| crystal | space group | system | theory | remark | result |
|---|---|---|---|---|---|
| zinc-blende BP | F-43m | Na on B's site | G0W0 from r²SCAN + r²SCAN relaxation energies | a charge may not be stable; not converged with the cell's size; not checked against measurements | transition level above valence band (+2/+1) 0.05 eV; transition level above valence band (-1/-2) 2.02 eV |
| gas-phase reaction Hf(CH3)2Cp2 + cyclo[OSiH2OSiH2] → Hf(OSiH2OSiH2(cyclo[CHCHCHCHCH]))(CH3)2Cp | - | second reactant: a molecular model of a siloxane ring of two Si; surface modeled: silica | transition-state theory with Eckart tunneling on PBE0-D3(BJ)//ωB97X-D3(BJ) | not checked against measurements | log10 of the rate constant in cm³ molecule⁻¹ s⁻¹ (100 °C, high-pressure limit) -24.3; log10 of the rate constant in cm³ molecule⁻¹ s⁻¹ (200 °C, high-pressure limit) -22.4; log10 of the rate constant in cm³ molecule⁻¹ s⁻¹ (300 °C, high-pressure limit) -21.1; log10 of the rate constant in cm³ molecule⁻¹ s⁻¹ (400 °C, high-pressure limit) -20.2 |
| Pca2_1 ZrO2 (011) slab in vacuum (8 cation layers) | - | polar axis c, with 2 H2O taken up on each face and 1 × (H⁺ taken off on the positive face and H⁺ added on the negative face) per 38 Å² cell | r²SCAN+rVV10 | not checked against measurements | mean cation Bader charge in cation layer 1 (counted from the polarization's positive face) 2.65 e; mean cation Bader charge in cation layer 2 (counted from the polarization's positive face) 2.68 e; mean cation Bader charge in cation layer 3 (counted from the polarization's positive face) 2.68 e; mean cation Bader charge in cation layer 4 (counted from the polarization's positive face) 2.68 e; mean cation Bader charge in cation layer 5 (counted from the polarization's positive face) 2.68 e; mean cation Bader charge in cation layer 6 (counted from the polarization's positive face) 2.68 e |
| m-hafnium oxide | - | C–Sr defect pair (C_O–Sr_Hf), charge -1, at a 3-fold site of O, C1 symmetry, local vibrational mode: the only one, mainly a stretch of O-C | HSE06 at r²SCAN's lattice | its lab check passed, but had no case like this | harmonic wavenumber 913 cm-1 |
| bare Ru(0001) slab | - | reaction C2H5O* + H2O → EtOH + OH* at a full inhibitor layer of ethanol (bound by EtOH → C2H5O* + ½ H2; 5.7 per nm²), 1.57 nm² cell, gas at 10 Pa | transition-state theory on optB88-vdW//r²SCAN+rVV10 | r2SCAN+rVV10 missed its lab check on layers' densities and losses; a barrierless path may exist; includes a rearrangement of the surface | Arrhenius activation energy of the reaction from the adsorbed state (250 °C) 0.14 eV; log10 of the rate constant of the reaction from the adsorbed state in s⁻¹ (250 °C) 11.3 |
| cleavage of adsorbed CNH into NH* and C* at the PtSi(011) surface terminated by Si atoms (Miller indices for b < a < c) | - | - | RPBE//rev-vdW-DF2 | the surface itself rearranges | activation barrier from the adsorbed reactant 2.51 eV |
| H-passivated Si(111) with a single H on every outermost Si atom | - | reaction Si-H* + BCl3 → Si-BCl2* + HCl (ligand exchange on a hydrogen-ended surface), 1.15 nm² cell | transition-state theory on RPBE//r²SCAN+rVV10 | not checked against measurements | log10 of the rate of crossing the barrier in s⁻¹ (from the gas at 1 Torr, per free site, 100 °C) -27.6; log10 of the rate of crossing the barrier in s⁻¹ (from the gas at 1 Torr, per free site, 200 °C) -21.3; log10 of the rate of crossing the barrier in s⁻¹ (from the gas at 1 Torr, per free site, 300 °C) -17.2; log10 of the rate of crossing the barrier in s⁻¹ (from the gas at 1 Torr, per free site, 400 °C) -14.3 |
| wurtzite AlN with La on 33.3% of the cation sites | - | (0001) film at -3% biaxial strain, one quasi-random Al32La16N48 cell | PBEsol | not checked against measurements | static permittivity perpendicular to c (at fixed strain) 16.56; static permittivity along c (at fixed strain) 18.83 |
| N on O's site in amorphous In-Ga-Zn oxide (In:Ga:Zn = 3:1:2) | - | at an O site originally bonded to Ga at 1.88 Å, Zn at 1.98 Å, In at 2.11 Å, In at 2.27 Å, Fermi level at the conduction band minimum, against ½N2 and ½O2 | DD-PBE0 | a learned potential made the glass; not checked against measurements, and a related check on crystals missed; one site in one model; may include the glass's own relaxation | formation energy (charge +1) 5.61 eV; formation energy (charge -1) 3.12 eV |
| scandium-doped monoclinic HfO2, S.G. P21/c, 6.25% cation-site doping, O-site vacancies 1.56% compensating and 3.12% uncompensated | - | stress-free, one quasi-random Hf30Sc2O61 cell | r²SCAN+rVV10 | - | monoclinic angle 99.2 degrees; volume per cation site 34.12 Å³ |
| lone Cu adatom on W-terminated WC(0001) with nothing else adsorbed | - | - | r²SCAN+rVV10 | this method missed its lab check on barriers | hopping diffusion barrier in the easiest direction 0.213 eV |
| MgCu4In | F-43m | - | PBEsol | not checked against measurements | Fermi surface area summed over both spins 35.5 Å⁻²; mean Fermi velocity 8.00 ×10⁵ m/s; density of states at the Fermi level 0.448 states/(eV atom) |
| amorphous In-Ga-Zn oxide (In:Ga:Zn = 3:1:1) | - | In atom (bonded to 6 O; 2.78 Å from the defect) at interstitial H (charge -1; as a hydroxyl; nearest metals In at 2.5 Å, In at 2.6 Å, In at 2.7 Å, Zn at 2.8 Å and In at 2.8 Å) | HSE06 on r²SCAN geometries | such values missed their lab check, which had only other elements; a learned potential made the glass; metals trap two of the electrons, and in HSE06 such forms are almost never as stable as charge +1; includes a lasting rearrangement of the glass | quadrupole coupling C_Q of ¹¹⁵In -253 MHz |
| the reaction H2* → 2 H* on Si-terminated C49-TiSi2(021) (axes a < c < b) | - | - | RPBE//rev-vdW-DF2 | not checked against measurements | reaction energy (each species adsorbed separately) -0.57 eV |
| unsupported w-GaN(11-20) film (P6_3mc, 10 cation layers) | - | with 3 H2O taken up on each face per 29 Å² cell | r²SCAN+rVV10 | not checked against measurements; some molecules are loosely bound and turn easily; sensitive to the arrangement of H | mean bond length in cation layer 1 (counted from the face with the higher vacuum level) 1.893 Å; mean bond length in cation layer 2 (counted from the face with the higher vacuum level) 1.936 Å; mean bond length in cation layer 3 (counted from the face with the higher vacuum level) 1.951 Å; mean bond length in cation layer 4 (counted from the face with the higher vacuum level) 1.948 Å; mean bond length in cation layer 5 (counted from the face with the higher vacuum level) 1.948 Å; mean bond length in cation layer 6 (counted from the face with the higher vacuum level) 1.948 Å |
| w-ZnO | - | (0001) film at +1% biaxial strain | PBEsol | not checked against measurements | electromechanical coupling kt² 8.9 % |